First-principles data

When an Ir atom occupying a vanadium lattice site (Ir_V) in vanadium mononitride (VN) in P6̄m2, #187 is calculated with r2SCAN, the Bader charge on Ir is 0.63 e, the Ir site moment, m(Ir) is 0 μ_B, the relaxation volume is 3.3 Å^3, the d_min(Ir-N) is 2.11 angstrom and the d_min(Ir-V) is 2.66 angstrom.
We ran r2SCAN on an extra Ir atom in amorphous LaAlO3 (charge -1, mean over cells' lowest sites) (remark: a learned potential made the glass) and found that its Bader charge on the Ir atom is -0.76 e and its net spin moment is 0.0 μ_B.
When a surface Ir atom (bonded to H and 9 Ir; level with the adsorbate-free surface's top heavy atom; one of 2 alike) beside the adsorbed product of the step C5H5* → C5H4* + H* (earlier: Cp is adsorbed alone) on bare Ir(111) (coverage 0.98 per nm²) is calculated with r2SCAN on r2SCAN+rVV10 geometries (remark: the product may have lower forms), the ground-state Bader charge of Ir is -0.03 e, the q_Bader(Ir) with the core hole (hole charge included) is -0.19 e and the CLS_max − CLS_min for Ir 4f7/2 over like atoms (initial state) is 0.07 eV.
We ran r2SCAN on an extra Ir atom in amorphous Ta2O5 (charge 0, mean over cells) (remark: a learned potential made the glass) and found that its Bader charge of iridium (Ir) at the beginning of the diffusion hop is 0.23 e, its initial-state total magnetic moment for migration is 1 μ_B, its NN distance of Ir (initial state, IS, of the migration path) is 1.96 angstrom and its strain energy of the glass in the initial state of migration is 2.18 eV.
We ran r2SCAN on interstitial Ir in amorphous SrTiO₃ (charge: +1, configurational average over supercells) (remark: a learned potential made the glass) and found that its Bader charge of iridium (Ir) at the beginning of the diffusion hop is 0.50 e, its initial-state total magnetic moment for migration is 0.0 μ_B, its NN distance of Ir (initial state, IS, of the migration path) is 2.02 angstrom and its strain energy of the glass in the initial state of migration is 1.71 eV.
We ran r2SCAN on an extra Ir atom in organosilicate glass (SiCOH) with one methyl group to each Si (for q = +1, averaged over cells with only the lowest-energy site of each counted) (remark: the glass is a bond-switching model) and found that its Bader charge on the Ir atom is 0.05 e and its net spin moment is 0.0 μ_B.
We ran r2SCAN on an Ir atom occupying a N lattice site (IrN) in ditantalum nitride (Ta₂N) in P3̄1m, #162 (most favorable crystallographically distinct site) and found that its Bader charge on Ir is -1.98 e, its Ir site moment, m(Ir) is 0 μ_B, its relaxation volume is 17.5 Å^3 and its d_min(Ir-Ta) is 2.34 angstrom.
We ran r2SCAN on an extra Ir atom in amorphous SiO2 with one OH group to six Si (charge 0, mean over cells' lowest sites) (remark: the glass is a bond-switching model) and found that its Bader charge on the Ir atom is 0.56 e and its net spin moment is 1 μ_B.